{"compound": "CuZnAs", "space_group": "P63mc", "system": "+0.8% biaxial strain in the (11-20) plane", "method": "DFT-PBEsol", "lowest optical-branch frequency at the BZ center (negative for an imaginary mode) [1/cm]": 30.42}
{"compound": "rhombohedral ScInSSe", "space_group": "R3m, No. 160", "method": "DFT-HSE06", "computed minimum vertical band gap [eV]": 1.995}
{"compound": "VMo", "space_group": "Cmm2", "system": "on the lattice of NbMo", "method": "DFT-r2SCAN", "DOS within ~0.2 eV of EF [states/eV per atom]": 1.110, "direction-averaged ωp [eV]": 5.776, "direction-averaged ρλ [10⁻¹⁶ Ω m²]": 7.532}
{"compound": "monoclinic ordered Sn0.5Ge0.5", "space_group": "C2/m, No. 12", "method": "HSEsol", "volume [Å³ per atom]": 27.9}
{"compound": "monoclinic Au2HgSnS3Te", "space_group": "Cm, No. 8", "method": "DFT-PBEsol", "volume [Å³ per atom]": 25.6}
{"compound": "tetragonal Hf3Ru2Pt", "space_group": "P4/mmm, No. 123", "method": "WC", "remark": "doubtful: it includes the strain energy of another functional's geometry", "enthalpy of formation [eV atom⁻¹]": -0.80}
{"compound": "MoPtNi2", "space_group": "I-4m2", "method": "DFT (LDA)", "DOS within ~0.2 eV of EF [states/eV per atom]": 0.792, "mean Fermi speed [10⁵ m/s]": 3.042}
{"compound": "monoclinic ordered In0.5Ga0.5Y2N3", "space_group": "Cm, No. 8", "method": "HSEsol+SOC", "computed Eg [eV]": 2.00}
{"compound": "Na3LuO3", "space_group": "Pm-3m", "method": "DFT-PBEsol", "effective mass of electrons [m_0]": 0.34}
{"compound": "In3AlAs4", "space_group": "R3m", "system": "+2.4% uniaxial strain along [11-20]", "method": "r2SCAN+D4", "volume [Å³ per atom]": 27.0}
{"compound": "rutile GeO2", "space_group": "P42/mnm", "system": "+2.25% shear strain between [001] and [110]", "method": "B3LYP", "computed minimum vertical band gap [eV]": 3.647, "strain energy [meV/atom]": 2.241, "tangential stress [GPa]": 3.305, "lab value": "unstrained GeO2 (rutile, P42/mnm): band gap 4.6 eV"}
{"compound": "tetragonal indium(III) phosphide", "space_group": "P42/mnm, No. 136", "method": "DFT-HSE06", "computed Eg [eV]": 1.51, "lab value": "InP (zincblende, F-43m): band gap 1.34 eV (298 K, direct)"}